Calculated properties

At the HSE06 level, the (100) surface of Li2BaGeO4 (space group I-42m) (13.4 Å film) shows an electron affinity of 2.31 eV.